Computed values

Task: estimate the HSE06 result for the (010) facet of TiV3 (Cmcm) (d_slab = 8.6 Å).
Answer: work function 4.80 eV